Q: What does HSE06-D3(BJ)//r²SCAN+rVV10 give for the etch step (*O)3SiF + HCl(g) + NH3(g) → (*O)2SiClF + *OH + NH3(g) (HCl breaking the Si-O back bond, with NH3 as the proton's relay) on α-cristobalite SiO2(101) with 4.9 single silanols per nm² (1.63 nm² cell) (remark: r2SCAN+rVV10 missed its lab check on barriers; a better way to the gas may need less; a higher saddle may lie on the way; a proton is already shared or passed in the adsorbed state; the saddle covers only a later part of the step)?
A: The max(E_later − E_earlier) over all pairs of states on the reaction pathway, desorption included is 2.68 eV.

Task: estimate the r²SCAN+rVV10 on rescaled rev-vdW-DF2 geometries result for inward transport of F at the Si-terminated C49-TiSi2(021) surface (axes a < c < b, 1.2 F atoms/nm², from its most stable site on the surface to that up to 2.37 Å deep) (remark: not checked against measurements; the real surface would probably be partly covered by its own adatoms).
Answer: overall activation energy (no ZPE) 3.39 eV